Calculated properties

r²SCAN molecular dynamics gives the As primary knock-on atom (PKA) in aluminum arsenide (AlAs) in F-43m, #216 (primary knock-on atom with 4 bonds to aluminum, 0 K simulation cell of 144 atoms, launched roughly 3° off [-1-1-1] and 3° from head-on toward a bonded neighbor, launch line passing 0.1 Å from the aluminum atom 2.5 Å ahead) (remark: not checked against measurements) a displacement threshold energy E<sub>d</sub> for creating a stable defect of any kind of 11.4 eV and a TDE for Frenkel pair production (PKA or any other atom) of 11.4 eV.